strontium lanthanum aluminum germanide (SrLa2Al2Ge4) (#8) / DFT-r2SCAN / computed energy band gap: 0.00 eV
intermetallic Pd5Cu3 (#65), Li incorporated on the Cu sublattice (Li(Cu)) (next to 2 Cu and 10 Pd), 1 of 12 replaced / DFT-HSE06 / density of states within about 0.4 eV of the Fermi energy: 0.503 states/eV per atom
β-Li3TaO4 (C2/c), Co substituting for Li (site 3 of 3), 1 in 12 / DFT-r2SCAN / net magnetic moment of the simulation cell (spin only): 2 μB / largest local spin magnetic moment μ_spin: 1.963 μB
In2GaP3 (Pmn21), Si substituting for Ga, 1 in 4 / MACE-MPA-0 (machine-learned potential) / substitution energy: 0.91 eV